First-principles data

According to r2SCAN, hexagonal Sr3(BO3)As [P63/mmc, #194] has a net magnetic moment of 0.0 μB/atom. According to r2SCAN+rVV10, chalcopyrite CaGeN2 has a net magnetic moment of 0.0 μB/atom. At the r2SCAN level, cubic MoIr7 [Fm-3m, #225] shows a net magnetic moment of 0.0 μB/atom. According to r2SCAN, tetragonal Mn3AsH [P4/mmm, #123] has a net magnetic moment of 0.6 μB/atom. At the r2SCAN+rVV10 level, orthorhombic Ca2GeSe2S2 [Ama2, #40] shows a net magnetic moment of 0.0 μB/atom. According to r2SCAN, orthorhombic Tb3Co2Ge3 [Cmcm, #63] (remark: 4f moments left out) has a net magnetic moment of 0.0 μB/atom. According to r2SCAN+rVV10, tetragonal Cs2SnTe5 [I4/mcm, #140] has a net magnetic moment of 0.0 μB/atom. According to r2SCAN, tetragonal Pt4Cu3Ge [I4/mmm, #139] has a net magnetic moment of 0.0 μB/atom.